First-principles data

## Pd₅In₄ (P3̄m1, no. 164)
derived from the RPA on formation and cohesion (on PBEsol's orbitals) results
compound E_f per In atom (RPA): -1.23 eV